## GaFe4WV2 [Pmmm]
PBEsol results
Poisson's ratio νH in the Hill approximation: 0.358
longitudinal sound speed in the polycrystalline material: 5.860 km/s
transverse wave speed cT in a polycrystalline solid: 2.752 km/s
elastic Debye temperature θD: 404.4 K